cubic YTiS₃ [Pm3̄m] by DFT-r2SCAN (remark: doubtful) => electronic DOS in a window of about ±0.2 eV centered on the Fermi energy 0.368 states/eV per atom
cubic FeRhAl₂ [Fm3̄m], on the lattice of LiRhAl2 by DFT-PBE (remark: doubtful) => electronic DOS in a window of about ±0.2 eV centered on the Fermi energy 0.708 states/eV per atom, DOS spin polarization near E_F -45.47 %, highest spin magnetic moment among all atomic sites 0.346 μ_B
beta-Sn [I41/amd], at 1 GPa by DFT-PBE => electronic DOS in a window of about ±0.2 eV centered on the Fermi energy 0.455 states/eV per atom, average Fermi velocity 13.11 10⁵ m/s, polarization-averaged intraband plasma energy 9.375 eV, intraband plasma energy for polarisation parallel to the basal plane 9.637 eV, c-axis Drude plasma frequency 8.827 eV, direction-averaged resistivity scaling figure of merit (ρ_0λ) 8.161 10⁻¹⁶ Ω m²
Ti4Si3Ge [P2/m], +1% biaxial strain in the (100) plane by PBEsol+SOC => electronic DOS in a window of about ±0.2 eV centered on the Fermi energy 0.531 states/eV per atom